Calculated properties

compound; system; method; remark; clamped-ion permittivity ε∞,a; high-frequency relative permittivity ε∞ in the b direction; ε∞ (E ∥ c)
perovskite compound PbTiO₃; (110) layer biaxially strained by +2%, P1 space group, pseudocubic a axis no longer than b; PBEsol on r²SCAN+rVV10 geometries; this method missed its lab check; 7.27; 6.78; 6.93